[PET-OMat-S (machine-learned potential)] (001)-oriented scheelite-type AsNdO4 surface, 5.7 Å thick: surface energy = 0.7 J/m2
[rev-vdW-DF2] monoclinic As2Se3, Cl replacing Se (Cl_Se) (site 1 of 3), 1 out of 24 (remark: doubtful: it includes the strain energy of another functional's geometry): substitution energy = 0.1 eV
[HISS] WPt5Cu4 intermetallic in P4/mmm, (110) facet, 7.8 Å thick: work function = 5.1 eV
[PBEsol] FrInO2 (francium indium oxide) in I-42d: lowest optical phonon at the zone centre (negative if imaginary) = 57.14 cm⁻¹, mean electronic relative permittivity = 4.197, long-wavelength refractive index (mean over directions) = 2.049
[r²SCAN] Cr8Ru in I4/mmm: lowest optical phonon at the zone centre (negative if imaginary) = 160.2 cm⁻¹
[HSE06] Sr4CaAl9 intermetallic in R-3m: formation energy = -0.3 eV/atom
[r²SCAN+SOC] Hf3IrAu2Al3 in P-62m, (10-10) surface, 5.8 Å film: density of states within about 0.2 eV of the Fermi level = 0.695 states/eV per atom
[PBEsol+U] ZnTiF6 (zinc titanium fluoride) in P-31c, Al replacing Ti (Al_Ti), 1 out of 6: net spin moment of the cell = 0.991 μB, largest spin moment on one atom = 0.092 μB
[PBEsol+DMFT] L12 TaRh3 in Pm-3m, Cr substituting for Rh, 1 in 24: largest lasting moment of a d shell in the paramagnet = 2.955 μB, largest instantaneous moment of a d shell = 3.317 μB
[LDA] CoAl intermetallic in P2_13: density of states within about 0.2 eV of the Fermi level = 0.796 states/eV per atom
[vdW-DF2] Ag3As2Ca3Sb in P-62m (remark: doubtful: it includes the strain energy of another functional's geometry): formation energy = -0.7 eV/atom
[mBEEF] TaW intermetallic in P-1: density of states within about 0.4 eV of the Fermi level = 0.706 states/eV per atom
[r²SCAN] V4AgS8 in I-4m2, (001) surface, 14.4 Å film: density of states within about 0.2 eV of the Fermi level = 0.348 states/eV per atom, spin polarisation near the Fermi level = 70.90 %, largest spin moment on one atom = 1.593 μB
[r²SCAN+D3(BJ)-ATM] VPt3 intermetallic in Pm-3m: density of states within about 0.4 eV of the Fermi level = 0.880 states/eV per atom, spin polarisation near the Fermi level = 56.55 %, largest spin moment on one atom = 1.755 μB [measured: VPt3 (phase not stated): ordered moment 1 μB (for V, 1.7 K, atomically ordered)]
[HSE06] AgAsSe4Tl2 in P1, neutral As-on-Tl antisite defect (As_Tl) (next to 1 Ag, 1 As, 6 Se and 2 Tl), 32-atom supercell, elemental reference states (remark: doubtful: it includes the strain energy of another functional's geometry): formation energy = 1.4 eV
[PBEsol] As3In5PSb in P1: volume = 29 Å³/atom
[WC] In2GaAlTe4 (indium gallium aluminum telluride) in C2, (100) facet, 10.5 Å thick (remark: doubtful: the cells may differ in a second way, such as a distortion that only some of them made, so their differences needn't come from the stated change): ionization potential = 5.0 eV
[vdW-DF3-opt2] SrNi2Ga2 intermetallic in Cmme, Co replacing Ni (Co_Ni) (5-fold site), 1 out of 12: density of states within about 0.4 eV of the Fermi level = 0.630 states/eV per atom
[SevenNet-0 (machine-learned potential)] LaPt3B in P4mm: elastic constant C44 = 28.09 GPa, Poisson's ratio (Hill average) = 0.399
[PBEsol+SOC] ZrMoO4 (zirconium molybdenum oxide) in I4_1/amd: hole mass (harmonic mean over directions) = 1.964 m_e, largest spin moment on one atom = 1.720 μB, largest orbital moment on one atom, in size = 0.076 μB
[PBEsol] In4P2AsSb in I-4, Se substituting for P (site 1 of 2), 1 in 10 (remark: doubtful): substitution energy = -0.3 eV
[LDA] Mn5Al8 in R3m (remark: doubtful): density of states within about 0.4 eV of the Fermi level = 0.663 states/eV per atom, spin polarisation near the Fermi level = -13.31 %, largest spin moment on one atom = 1.309 μB
[PBEsol] C3NTi3V in Cm: density of states within about 0.4 eV of the Fermi level = 0.333 states/eV per atom
[HSE06] Rh2NiAl3 intermetallic in P2/m: theoretical band gap = 0.0 eV